Calculations on N<sub>2</sub> as a molecular interstitial in an amorphous oxide with cation composition Ga:Zn = 5:1 (site: beside a void, form at q = 0: N<sub>2</sub> molecule, metal bonds: none on either N, E<sub>C</sub> − E<sub>F</sub> = 0 eV, reference: N<sub>2</sub>(g)) with DD-PBE0 (remark: a learned potential made the glass; not checked against measurements; without dispersion; one site in one model) yield a defect formation energy E^f[X^q] for q = 0 of 1.04 eV. Calculations on the gas-phase ion-pair formation e⁻ + TeOF4 → TeF4⁺ + O⁻ + e⁻ with CCSD(T)//ωB97X-D3(BJ) (remark: not checked against measurements) yield a 0 K thermochemical threshold energy of 12.79 eV.